formula, symmetry, case, functional, remark, surface formation energy [J/m2]
CaAuZn₃(110), Cmcm, 5.1 Å film, PBEsol, -, 0.84
CsHg₂GaTe₄(001), I222, 18.9 Å film, r2SCAN+D4+SOC, doubtful: it includes the strain energy of another functional's geometry, 0.18
Hf₃Nb₂C₃N₂(110), I4/mmm, 9.0 Å film, r2SCAN, -, 1.60
Pb₂Sn₂SeTe₃(010), C2/m, 6.7 Å film, r2SCAN, -, 0.46
MoMnIrSi, F-43m, "(110) surface, 8.4 Å film", vdW-DF, doubtful: it includes the strain energy of another functional's geometry, 2.16
NbVMo3, Cmcm, "(001) surface, 6.6 Å film", PET-OMAD-S (machine-learned potential), -, 2.82
chalcopyrite ZnGeN₂(110), -, 6.4 Å film, r2SCAN, -, 1.92
Cu₂HfSe₃(110), C2/m, 11.2 Å film, MACE-MPA-0 (machine-learned potential), -, 0.45
Ca₂ScCu₉(100), C2/m, 4.1 Å film, vdW-DF2, doubtful: it includes the strain energy of another functional's geometry, 0.66
YAgSn(101̄0), P6₃mc, 12.1 Å film, PBEsol, -, 1.45
HgZn₃STe₃(112̄0), P3m1, 4.2 Å film, PBEsol, -, 0.15
Ag₅Al₂(101̄1), R3̄m, 12.5 Å film, r2SCAN, -, 1.01
RbAu₂PSe₄(100), I222, 12.8 Å film, r2SCAN+D3(BJ)-ATM, -, 0.35
Ta4NbGe3, I4/mcm, "(010) surface, 10.1 Å film", SevenNet-l3i5 (machine-learned potential), -, 2.04
Ta₂Mn₃Si(101̄0), P6₃/mmc, 12.5 Å film, HSE06, doubtful: it includes the strain energy of another functional's geometry, 2.56
Cu₅Al₄(110), I4/mmm, 5.6 Å film, r2SCAN+rVV10, -, 1.67